Computed values

1T-palladium ditelluride by r2SCAN meta-GGA → density 7.99 g/cm³, energy above competing phases -54 meV/atom, cohesive energy 3.21 eV/atom, states at Fermi level 0.47 per eV per atom; vs experimental value: density 8.3 g/cm³ (Cd(OH)2 (C6) type, single crystal, X-ray density)